Within r2SCAN, an O atom (bonded to 1 In, 1 Ga and 1 Zn; 2.84 Å from the defect) at interstitial H (charge -1; as a hydroxyl; nearest metals Ga at 2.5 Å, Zn at 2.8 Å, In at 2.9 Å, Ga at 3.0 Å and Zn at 3.3 Å) in a-In–Ga–Zn–O with cation ratio In:Ga:Zn = 1:1:2 (remark: not checked against measurements; a learned potential made the glass; metals trap two of the electrons, and in HSE06 such forms are almost never as stable as charge +1; includes a lasting rearrangement of the glass; without the cell's charged background, about 0.2 eV higher per unit of positive charge; with the core hole its sign may differ) is found to have an initial-state oxygen 1s core-electron binding energy minus its mean value in the film without defects of -0.04 eV and an O 1s BE shift (initial state only, same atom, defective minus pristine) of 0.12 eV.